Simulation summary

Formula  Case  Method  Remark  Result
CH3NH* → CH3N* + H* on Al/Sc-terminated Al3Sc(111)  -  harmonic transition-state theory on rev-vdW-DF2  this method missed its lab check on barriers  log10 of the forward rate coefficient in s⁻¹ at 200 °C 6.2; log10 of the forward rate coefficient in s⁻¹ at 300 °C 7.4; log10 of the forward rate coefficient in s⁻¹ at 400 °C 8.2; log₁₀(k_−1/s⁻¹), reverse step, per site with θ = 1 for each reacting adsorbate, T = 300 °C 0.2
the reaction cyclo[C(CH2CH3)CH2CH2CHCH]* → EtCpH* + H* on Ru/Si-terminated CsCl-type RuSi(110)  EtCpH: 1-ethylcyclopentadiene  harmonic transition-state theory on rev-vdW-DF2  this method missed its lab check on barriers  log10 of the forward rate coefficient in s⁻¹ at 200 °C 6.2; log10 of the forward rate coefficient in s⁻¹ at 300 °C 7.4; log10 of the forward rate coefficient in s⁻¹ at 400 °C 8.3; log₁₀(k_−1/s⁻¹), reverse step, per site with θ = 1 for each reacting adsorbate, T = 300 °C 5.9
the reaction Ir(CO)3* → Ir(CO)2* + CO* on Ir(111)  -  harmonic transition-state theory on r²SCAN+rVV10//rev-vdW-DF2  the same calculation in rev-vdW-DF2 missed its lab check on barriers  log10 of the forward rate coefficient in s⁻¹ at 200 °C 12.0; log10 of the forward rate coefficient in s⁻¹ at 300 °C 12.2; log10 of the forward rate coefficient in s⁻¹ at 400 °C 12.3; log₁₀(k_−1/s⁻¹), reverse step, per site with θ = 1 for each reacting adsorbate, T = 300 °C 8.9
the reaction RuCp(CO)* → Ru(Cp)* + CO* on Ru(10-15)  -  harmonic transition-state theory on r²SCAN+rVV10//rev-vdW-DF2  the same calculation in rev-vdW-DF2 missed its lab check on barriers  log10 of the forward rate coefficient in s⁻¹ at 200 °C 10.2; log10 of the forward rate coefficient in s⁻¹ at 300 °C 10.7; log10 of the forward rate coefficient in s⁻¹ at 400 °C 11.1; log₁₀(k_−1/s⁻¹), reverse step, per site with θ = 1 for each reacting adsorbate, T = 300 °C 9.0
CH3NC(CH3)NCH2* → CH3NC(CH3)NCH* + H* on Al/Ni-terminated NiAl(110)  -  harmonic transition-state theory on r²SCAN+rVV10//rev-vdW-DF2  the same calculation in rev-vdW-DF2 missed its lab check on barriers  log10 of the forward rate coefficient in s⁻¹ at 200 °C 7.1; log10 of the forward rate coefficient in s⁻¹ at 300 °C 8.2; log10 of the forward rate coefficient in s⁻¹ at 400 °C 8.9; log₁₀(k_−1/s⁻¹), reverse step, per site with θ = 1 for each reacting adsorbate, T = 300 °C 7.8; log10 of the reactive sticking coefficient at 300 °C 0.0
Ti(NH2)F3* → Ti(NH)F3* + H* on N/Ti-terminated TiN(100)  -  harmonic transition-state theory on rev-vdW-DF2  this method missed its lab check on barriers  log10 of the forward rate coefficient in s⁻¹ at 200 °C -0.5; log10 of the forward rate coefficient in s⁻¹ at 300 °C 1.8; log10 of the forward rate coefficient in s⁻¹ at 400 °C 3.4; log₁₀(k_−1/s⁻¹), reverse step, per site with θ = 1 for each reacting adsorbate, T = 300 °C 8.3
the reaction CH* → C* + H* on Al-terminated Al3Ti(110)  -  harmonic transition-state theory on RPBE//rev-vdW-DF2  -  log10 of the forward rate coefficient in s⁻¹ at 200 °C 0.7; log10 of the forward rate coefficient in s⁻¹ at 300 °C 2.9; log10 of the forward rate coefficient in s⁻¹ at 400 °C 4.4; log₁₀(k_−1/s⁻¹), reverse step, per site with θ = 1 for each reacting adsorbate, T = 300 °C 9.9
reaction Mo(C6H6)* → Mo* + C6H6* on Mo/N-terminated β-Mo2N(001)  -  harmonic transition-state theory on RPBE//rev-vdW-DF2  DFT didn't follow the whole path  log10 of the forward rate coefficient in s⁻¹ at 200 °C 0.1; log10 of the forward rate coefficient in s⁻¹ at 300 °C 2.1; log10 of the forward rate coefficient in s⁻¹ at 400 °C 3.5; log₁₀(k_−1/s⁻¹), reverse step, per site with θ = 1 for each reacting adsorbate, T = 300 °C 5.9
the reaction CF3C(O)2CC(CF3)O* → CC(CF3)O* + CF3C(O)O* on Rh(211)  -  harmonic transition-state theory on optB88-vdW//rev-vdW-DF2  the same calculation in rev-vdW-DF2 missed its lab check on barriers  log10 of the forward rate coefficient in s⁻¹ at 200 °C 10.5; log10 of the forward rate coefficient in s⁻¹ at 300 °C 11.0; log10 of the forward rate coefficient in s⁻¹ at 400 °C 11.4; log₁₀(k_−1/s⁻¹), reverse step, per site with θ = 1 for each reacting adsorbate, T = 300 °C -5.9
reaction Mo(C6H6)* → Mo(cyclo[CCHCHCHCHCH])* + H* on Mo(110)  -  harmonic transition-state theory on optB88-vdW//rev-vdW-DF2  the same calculation in rev-vdW-DF2 missed its lab check on barriers  log10 of the forward rate coefficient in s⁻¹ at 200 °C 5.0; log10 of the forward rate coefficient in s⁻¹ at 300 °C 6.5; log10 of the forward rate coefficient in s⁻¹ at 400 °C 7.5; log₁₀(k_−1/s⁻¹), reverse step, per site with θ = 1 for each reacting adsorbate, T = 300 °C 2.4
reaction CuI* + Si(CH3)3* → Cu* + SiI(CH3)3* on Cu(111)  -  harmonic transition-state theory on optB88-vdW//rev-vdW-DF2  the same calculation in rev-vdW-DF2 missed its lab check on barriers; close to its periodic image, so may depend on the cell's size; the saddle is only one stage's, and another may be higher; DFT didn't follow the whole path  lg(kf/s⁻¹) at 200 °C, site-normalised, unit coverages -1.6; lg(kf/s⁻¹) at 300 °C, site-normalised, unit coverages 0.9; lg(kf/s⁻¹) at 400 °C, site-normalised, unit coverages 2.7; log₁₀(k_−1/s⁻¹), reverse step, per site with θ = 1 for each reacting adsorbate, T = 300 °C 6.3
dissociation of adsorbed Al(CH3)2 into adsorbed Al(CH3) and CH3 on the Al-terminated Al3Ta(110) surface  -  harmonic transition-state theory on rev-vdW-DF2  this method missed its lab check on barriers; no saddle was found on the path  log10 of the forward rate coefficient in s⁻¹ at 200 °C 11.1; log10 of the forward rate coefficient in s⁻¹ at 300 °C 11.7; log10 of the forward rate coefficient in s⁻¹ at 400 °C 12.2; log₁₀(k_−1/s⁻¹), reverse step, per site with θ = 1 for each reacting adsorbate, T = 300 °C 13.1
the reaction Al(CH3CH(CH2)CH3)(dmap)* → Al(dmap)* + CH3CH(CH2)CH3* on Al-terminated θ-CuAl2(001)  dmap: 1-dimethylamino-2-propoxide  harmonic transition-state theory on r²SCAN+rVV10//rev-vdW-DF2  the same calculation in rev-vdW-DF2 missed its lab check on barriers  log10 of the forward rate coefficient in s⁻¹ at 200 °C 6.4; log10 of the forward rate coefficient in s⁻¹ at 300 °C 7.5; log10 of the forward rate coefficient in s⁻¹ at 400 °C 8.3; log₁₀(k_−1/s⁻¹), reverse step, per site with θ = 1 for each reacting adsorbate, T = 300 °C 9.6
the reaction RhCl(CO)* → RhCl* + CO* on Al/Rh-terminated RhAl(110)  -  harmonic transition-state theory on optB88-vdW//rev-vdW-DF2  the same calculation in rev-vdW-DF2 missed its lab check on barriers  log10 of the forward rate coefficient in s⁻¹ at 200 °C 3.6; log10 of the forward rate coefficient in s⁻¹ at 300 °C 5.3; log10 of the forward rate coefficient in s⁻¹ at 400 °C 6.4; log₁₀(k_−1/s⁻¹), reverse step, per site with θ = 1 for each reacting adsorbate, T = 300 °C 9.7
reaction TiCpCl* → Ti(Cp)* + Cl* on Si-terminated C54-TiSi2(111)  -  harmonic transition-state theory on r²SCAN+rVV10//rev-vdW-DF2  the same calculation in rev-vdW-DF2 missed its lab check on barriers  log10 of the forward rate coefficient in s⁻¹ at 200 °C 9.6; log10 of the forward rate coefficient in s⁻¹ at 300 °C 10.2; log10 of the forward rate coefficient in s⁻¹ at 400 °C 10.6; log₁₀(k_−1/s⁻¹), reverse step, per site with θ = 1 for each reacting adsorbate, T = 300 °C 8.7
reaction Ir(Me-amd)(CO)2* + H* → Ir(CO)2* + HMe-amd* on Si-terminated IrSi(011) (axes b < a < c)  HMe-amd: N,N'-dimethylacetamidine, Me-amd: N,N'-dimethylacetamidinate  harmonic transition-state theory on RPBE//rev-vdW-DF2  -  lg(kf/s⁻¹) at 200 °C, site-normalised, unit coverages 8.6; lg(kf/s⁻¹) at 300 °C, site-normalised, unit coverages 9.3; lg(kf/s⁻¹) at 400 °C, site-normalised, unit coverages 9.8; log₁₀(k_−1/s⁻¹), reverse step, per site with θ = 1 for each reacting adsorbate, T = 300 °C -1.8
Langmuir–Hinshelwood reaction PtF2* + H* → PtF* + HF* on the Si termination of PtSi(011) (axis convention b < a < c)  -  harmonic transition-state theory on r²SCAN+rVV10//rev-vdW-DF2  the same calculation in rev-vdW-DF2 missed its lab check on barriers; a lower minimum lies just before the saddle; only an estimate, as no saddle converged; further bonds break past the saddle  lg(kf/s⁻¹) at 200 °C, site-normalised, unit coverages 3.3; lg(kf/s⁻¹) at 300 °C, site-normalised, unit coverages 5.0; lg(kf/s⁻¹) at 400 °C, site-normalised, unit coverages 6.2
SiCl3N(CH3)2* → SiCl2N(CH3)2* + Cl* on Co/Si-terminated CoSi(100)  -  harmonic transition-state theory on optB88-vdW//rev-vdW-DF2  the same calculation in rev-vdW-DF2 missed its lab check on barriers; an adsorbed state has a lower form, perhaps behind a barrier; DFT didn't follow the whole path  log10 of the forward rate coefficient in s⁻¹ at 200 °C 8.1; log10 of the forward rate coefficient in s⁻¹ at 300 °C 8.6; log10 of the forward rate coefficient in s⁻¹ at 400 °C 9.0
Al(C2H5)3F* → Al(C2H5)3* + F* on Al/Ir-terminated IrAl(110)  -  harmonic transition-state theory on r²SCAN+rVV10//rev-vdW-DF2  the same calculation in rev-vdW-DF2 missed its lab check on barriers; a bond is so stretched that an adsorbate may be little more than its pieces  log10 of the forward rate coefficient in s⁻¹ at 200 °C -2.2; log10 of the forward rate coefficient in s⁻¹ at 300 °C 0.6; log10 of the forward rate coefficient in s⁻¹ at 400 °C 2.5; log₁₀(k_−1/s⁻¹), reverse step, per site with θ = 1 for each reacting adsorbate, T = 300 °C 5.8
the reaction H2* → 2 H* on Co/Si-terminated CoSi2(110)  -  harmonic transition-state theory on optB88-vdW//rev-vdW-DF2  the same calculation in rev-vdW-DF2 missed its lab check on barriers  log10 of the forward rate coefficient in s⁻¹ at 200 °C 11.7; log10 of the forward rate coefficient in s⁻¹ at 300 °C 12.0; log10 of the forward rate coefficient in s⁻¹ at 400 °C 12.3; log₁₀(k_−1/s⁻¹), reverse step, per site with θ = 1 for each reacting adsorbate, T = 300 °C 11.4; log10 of the reactive sticking coefficient at 300 °C -0.3
reaction Ta((CH3)3CN)(N(CH3)2)(NH)* → Ta((CH3)3CN)(N(CH3)2)* + NH* on N-terminated ε-TaN(10-11)  -  harmonic transition-state theory on r²SCAN+rVV10//rev-vdW-DF2  the same calculation in rev-vdW-DF2 missed its lab check on barriers  log10 of the forward rate coefficient in s⁻¹ at 200 °C 0.9; log10 of the forward rate coefficient in s⁻¹ at 300 °C 2.9; log10 of the forward rate coefficient in s⁻¹ at 400 °C 4.4; log₁₀(k_−1/s⁻¹), reverse step, per site with θ = 1 for each reacting adsorbate, T = 300 °C 5.0
surface reaction SiHI* → SiI* + H* on the Si-terminated MnP-type RhSi(011) surface (axes b < a < c)  -  harmonic transition-state theory on rev-vdW-DF2  this method missed its lab check on barriers  log10 of the forward rate coefficient in s⁻¹ at 200 °C 10.1; log10 of the forward rate coefficient in s⁻¹ at 300 °C 10.5; log10 of the forward rate coefficient in s⁻¹ at 400 °C 10.9; log₁₀(k_−1/s⁻¹), reverse step, per site with θ = 1 for each reacting adsorbate, T = 300 °C 11.7
surface reaction SiClN(CH3)2_ads → N(CH3)2_ads + SiCl_ads on tetragonal WSi2(112), Si termination  -  harmonic transition-state theory on r²SCAN+rVV10//rev-vdW-DF2  the same calculation in rev-vdW-DF2 missed its lab check on barriers  log10 of the forward rate coefficient in s⁻¹ at 200 °C 12.0; log10 of the forward rate coefficient in s⁻¹ at 300 °C 12.2; log10 of the forward rate coefficient in s⁻¹ at 400 °C 12.3; log₁₀(k_−1/s⁻¹), reverse step, per site with θ = 1 for each reacting adsorbate, T = 300 °C 10.5
the reaction Pt(CH3C(O)CHC(CH2)O)* → Pt* + CH3C(O)CHC(CH2)O* on Pt(111)  -  harmonic transition-state theory on RPBE//rev-vdW-DF2  -  log10 of the forward rate coefficient in s⁻¹ at 200 °C 3.7; log10 of the forward rate coefficient in s⁻¹ at 300 °C 5.4; log10 of the forward rate coefficient in s⁻¹ at 400 °C 6.6; log₁₀(k_−1/s⁻¹), reverse step, per site with θ = 1 for each reacting adsorbate, T = 300 °C 9.5
the reaction Ta(CH3)2* → Ta(CH2)(CH3)* + H* on Si-terminated TaSi2(10-12)  -  harmonic transition-state theory on rev-vdW-DF2  this method missed its lab check on barriers; the barrier may be too low, as DFT didn't follow the whole path  log10 of the forward rate coefficient in s⁻¹ at 200 °C 6.1; log10 of the forward rate coefficient in s⁻¹ at 300 °C 7.4; log10 of the forward rate coefficient in s⁻¹ at 400 °C 8.2; log₁₀(k_−1/s⁻¹), reverse step, per site with θ = 1 for each reacting adsorbate, T = 300 °C 3.4
SiH3F* → SiH2F* + H* on Si/Ti-terminated Ti5Si3(0001)  -  harmonic transition-state theory on RPBE//rev-vdW-DF2  the program warned about an electronic state; the saddle has no imaginary mode on a rigid slab; its magnetic state may differ from rev-vdW-DF2's; the barrier may be too low, as DFT didn't follow the whole path; it probably has a faster way to split; the saddle is mainly another motion than the bond's breaking  log10 of the forward rate coefficient in s⁻¹ at 200 °C 6.7; log10 of the forward rate coefficient in s⁻¹ at 300 °C 7.8; log10 of the forward rate coefficient in s⁻¹ at 400 °C 8.6
CH3C* → CH3* + C* on Si-terminated tetragonal MoSi2(112)  -  harmonic transition-state theory on optB88-vdW//rev-vdW-DF2  the same calculation in rev-vdW-DF2 missed its lab check on barriers  log10 of the forward rate coefficient in s⁻¹ at 200 °C -11.1; log10 of the forward rate coefficient in s⁻¹ at 300 °C -6.8; log10 of the forward rate coefficient in s⁻¹ at 400 °C -3.7
C2 dissociation (C2* → 2 C*) on the Si termination of NbSi2(10-12)  -  harmonic transition-state theory on rev-vdW-DF2  this method missed its lab check on barriers; the saddle has no imaginary mode on a rigid slab  log10 of the forward rate coefficient in s⁻¹ at 200 °C -2.0; log10 of the forward rate coefficient in s⁻¹ at 300 °C 0.6; log10 of the forward rate coefficient in s⁻¹ at 400 °C 2.4; log₁₀(k_−1/s⁻¹), reverse step, per site with θ = 1 for each reacting adsorbate, T = 300 °C 2.9